Calculated properties

## amorphous InGaZnO4 (a-InGaZnO4), Ga atom (bonded to 4 O; 3.12 Å from the defect) at interstitial H (charge -1; as H on metal; nearest metals In at 1.9 Å, Ga at 2.0 Å, Zn at 2.6 Å, Ga at 3.1 Å and Zn at 3.4 Å)
HSE06 on r2SCAN geometries results
remark: such values missed their lab check; a learned potential made the glass; usually not the lowest form at this charge
nuclear quadrupole coupling constant C_Q of ⁷¹Ga: 23.4 MHz